Computed values

According to r2SCAN meta-GGA, tetragonal Fe$_{4}$Ir$_{2}$InSi (iron iridium indium silicide) [P$\bar{4}$m2, No. 115] has a lightness in the CIE L*a*b* color space of 79, a redness (a*) of 1, a b* of 7 and a C*$_{ab}$ of 7.

At the r2SCAN+rVV10 level, rhombohedral Na$_{2}$CsSbBr$_{6}$ [R3, No. 146] shows a magnitude of the Sb quadrupole coupling constant of 35.5 MHz and a position of the highest-frequency peak in the antimony NQR spectrum of 10.7 MHz.

According to r2SCAN meta-GGA, orthorhombic Sc$_{7}$Mg$_{2}$Co$_{2}$ intermetallic [Imm2, No. 44] has a closest Sc–Co contact distance of 2.54 Å and a closest Sc–Mg contact distance of 3.06 Å.

According to r2SCAN meta-GGA, orthorhombic VMoB$_{4}$ (vanadium molybdenum boride) [Immm, No. 71] has an ε″ (interband, 3 eV) of 12 and an ε″ (interband, 5 eV) of 8.4.